4H-carborundum, Sn-on-C substitution, 4H phase, defect on the C h site, charge state +2, without free-carrier scattering, orientationally averaged
functional: PBEsol (partly with r²SCAN force constants) + T-matrix and Boltzmann transport
remark: the same calculation in r2SCAN missed its lab check on dopants that give free carriers; the defect's scattering is probably a little low; rough, as its electronic state depends on the k-points; the force constants are rough; sensitive to a small gap between the defect's levels
lattice thermal conductivity (LTC) with 1 × 10^17 defects/cm^3 at room temperature: 418 W m-1 K-1
lattice thermal conductivity (LTC) with 1 × 10^18 defects/cm^3 at room temperature: 377 W m-1 K-1
phonon contribution to the thermal conductivity at room temperature with 1 × 10¹⁹ defects per cm³: 246 W m-1 K-1
κ_latt(300 K) at a defect concentration of 1×10²⁰ cm⁻³: 96.7 W m-1 K-1

HI adsorbed on bare Ru(0001), coverage 0.99 per nm², intact
functional: vdW-DF2
remark: at best metastable, as a reacted form is lower in r2SCAN+rVV10
shortest bond length between an I atom of the adsorbate and an Ru atom of the surface: 2.89 angstrom

gaseous CuCp(N2)
functional: PBE0-D3(BJ)
shortest Cu-C bond length (center to ligand): 2.170 angstrom
r_max(Cu–C), central atom to ligand: 2.173 angstrom
R(Cu-N), central atom-ligand: 1.784 angstrom
IAO partial charge of the central Cu atom: 0.90 e
Bader charge of the central Cu atom: 0.64 e

Te-doped Si (Fd-3m, 2.3×10²⁰ cm⁻³, 0.463 at.% substitutional Te), periodically repeated neutral dopants, lattice constants fixed at the undoped r2SCAN values, no SOC
functional: LAK on r²SCAN geometries
remark: not checked against measurements; its carriers are neither clearly free nor bound
M_tot per dopant: 0.33 Bohr magnetons
spin magnetic moment at the Te site: 0.01 Bohr magnetons
magnetization on the sites adjacent to Te: 0.07 Bohr magnetons